{"compound": "Tl2InCrCl6 (thallium indium chromium chloride)", "space_group": "R-3, #148", "method": "r2SCAN+U+rVV10", "magnitude of ms(Cr) with SOC [μ_B]": 2.78}
{"compound": "Ni-Ir-Pt compound NiIrPt6", "space_group": "I4/mmm, #139", "method": "r2SCAN meta-GGA", "volume-normalised absorption cross-section of a small spherical particle in water over 400–700 nm [μm²/μm³]": 10, "volume-normalised absorption cross-section of a small spherical particle in water over 700–1350 nm [μm²/μm³]": 2.0}